First-principles data

Crystal	Space group	Theory	Remark	Result
GaTaO4	Cmmm	LDA	-	hole effective mass (harmonic mean over directions) 1.695 m_0; modulus of rigidity (Hill average) 105.5 GPa; E_VRH 274.2 GPa; Poisson's ratio (Voigt–Reuss–Hill average) 0.300; aggregate compressional wave velocity VP 6.716 km/s
Ca4Po3S	Pm-3m	MGGAC	-	hole effective mass (harmonic mean over directions) 0.351 m_0
ScSeH	P-6m2	PBEsol	-	hole effective mass (harmonic mean over directions) 0.089 m_0; modulus of rigidity (Hill average) 82.37 GPa; E_VRH 194.7 GPa; elastic stiffness constant C11 206.7 GPa; elastic stiffness constant C12 53.62 GPa
strontium metaniobate	C2/m	r2SCAN	doubtful	hole effective mass (harmonic mean over directions) 1.380 m_0
Na2LiNbS4	P-42m	PBEsol	doubtful	hole effective mass (harmonic mean over directions) 3.495 m_0
Sr2Ca2Sb2S	I4/mmm	GLLB-SC	-	hole effective mass (harmonic mean over directions) 0.439 m_0
In7P2As2Sb3	I-4m2	HSE06	doubtful: the gap is so narrow that the bands may be inverted	hole effective mass (harmonic mean over directions) 0.056 m_0
HgZnSeS	Cc	PBEsol	doubtful: the gap is so narrow that the bands may be inverted	hole effective mass (harmonic mean over directions) 0.076 m_0